Simulation summary

compound & space group & method & remark & result \\
\hline
Tl3KSr2O4 & Cm & HLE16 & - & hole mass (harmonic mean over directions) 0.919 m_e \\
CdCaPH & R-3m & r²SCAN & - & hole mass (harmonic mean over directions) 0.289 m_e \\
ordered FrCs0.5K1.5Cl3 & C2/m & PBEsol & doubtful & hole mass (harmonic mean over directions) 1.588 m_e \\
GaCu2BSe4 & I-4 & PBEsol & - & hole mass (harmonic mean over directions) 0.369 m_e; shear modulus (Hill average) 38.94 GPa; Young's modulus (Hill average) 101.2 GPa; elastic constant C11 118.5 GPa; elastic constant C12 65.35 GPa; elastic constant C13 67.27 GPa \\
CuAgBa2Te2F2 & P-4m2 & r²SCAN & - & hole mass (harmonic mean over directions) 0.591 m_e \\
IrAgCs2Cl6 & P-3m1 & mBJ & - & hole mass (harmonic mean over directions) 3.078 m_e \\
LuScAl2O6 & R3 & r2SCAN+D3(BJ)-ATM & doubtful & hole mass (harmonic mean over directions) 1.021 m_e \\
MgHgZn2TeSe3 & Cm & r²SCAN & - & hole mass (harmonic mean over directions) 0.284 m_e; highest zone-centre vibration of the computed cell 298.4 cm⁻¹; energy of mixing from MgHgZn2Se4 and MgHgZn2Te4 in the I-42m structure 10.22 meV/atom \\
TiAg2Rb2Se4 & C222 & PBEsol & - & hole mass (harmonic mean over directions) 0.690 m_e; shear modulus (Hill average) 13.16 GPa; Young's modulus (Hill average) 33.70 GPa; Poisson's ratio (Hill average) 0.280; longitudinal speed of sound in a polycrystal 2.941 km/s \\
chalcopyrite zinc germanium nitride & - & LDA & - & hole mass (harmonic mean over directions) 0.416 m_e \\
Mg2Zn2CdS5 & Cm & MGGAC & - & hole mass (harmonic mean over directions) 0.742 m_e \\
AgRbS & P-6m2 & r²SCAN & - & hole mass (harmonic mean over directions) 0.393 m_e \\
SnMgAgNaS4 & I-4 & r²SCAN & doubtful & hole mass (harmonic mean over directions) 1.363 m_e \\
GaAl3AsSb3 & R3m & AM05 & doubtful: the gap is so narrow that the bands may be inverted & hole mass (harmonic mean over directions) 0.108 m_e \\
SnAgBaNaTe3S & P1 & r²SCAN & - & hole mass (harmonic mean over directions) 1.022 m_e; highest zone-centre vibration of the computed cell 324.5 cm⁻¹ \\
ZnOsCs2C6N6 & Fm-3m & LDA & - & hole mass (harmonic mean over directions) 1.444 m_e \\
RhAlLi2O4 & P2/m & r²SCAN & doubtful & hole mass (harmonic mean over directions) 4.739 m_e \\
GaBaCsCl6 & P312 & r²SCAN & doubtful & hole mass (harmonic mean over directions) 7.614 m_e \\
Sn3As2Se3S3 & P1 & r²SCAN & - & hole mass (harmonic mean over directions) 0.232 m_e; highest zone-centre vibration of the computed cell 352.3 cm⁻¹; energy of mixing from Sn3As2S6 and Sn3As2Se6 in the P-3 structure 0.480 meV/atom \\
NaH4WNS4 & I-4 & r2SCAN+D3(BJ) & - & hole mass (harmonic mean over directions) 1.279 m_e \\
SrZn2P2 & I4/mmm & TM & doubtful: the gap is so narrow that the bands may be inverted & hole mass (harmonic mean over directions) 0.304 m_e \\
ordered Mg0.6Zn0.4Se & I-4m2 & vdW-DF-cx & - & hole mass (harmonic mean over directions) 0.468 m_e \\
AuBiTe2 & R-3m & BLYP & doubtful & hole mass (harmonic mean over directions) 0.716 m_e \\
InCdPSe & R3m & r2SCAN+D3(BJ)-ATM & - & hole mass (harmonic mean over directions) 0.185 m_e \\
Pb5GeTe6 & C2/m & HSE06 & doubtful & hole mass (harmonic mean over directions) 0.119 m_e \\
IrLiO2 & R-3m & BEEF-vdW & - & hole mass (harmonic mean over directions) 2.525 m_e; shear modulus (Hill average) 27.10 GPa; Young's modulus (Hill average) 75.49 GPa; elastic constant C11 236.1 GPa; elastic constant C12 124.3 GPa \\
Be4Se3O & P-43m & LDA & - & hole mass (harmonic mean over directions) 0.456 m_e; shear modulus (Hill average) 69.22 GPa; Young's modulus (Hill average) 169.7 GPa; highest zone-centre vibration of the computed cell 655.1 cm⁻¹; energy of mixing from BeSe and BeO in the F-43m structure 257.9 meV/atom; Poisson's ratio (Hill average) 0.226 \\
Mg3BAsO3 & P63/mmc & r²SCAN & - & hole mass (harmonic mean over directions) 0.279 m_e \\
Al2GaP2Sb & Imm2 & PBEsol & - & hole mass (harmonic mean over directions) 0.235 m_e; shear modulus (Hill average) 39.78 GPa; Young's modulus (Hill average) 101.0 GPa; Poisson's ratio (Hill average) 0.270; Vickers hardness (empirical estimate) 6.007 GPa \\
LaSb2O4I & P4/mmm & r²SCAN & - & hole mass (harmonic mean over directions) 0.593 m_e \\
Cs3LuBrCl5 & P1 & PBEsol & doubtful & hole mass (harmonic mean over directions) 3.666 m_e \\
ZrCdGeO5 & C2/c & r²SCAN & - & hole mass (harmonic mean over directions) 2.723 m_e \\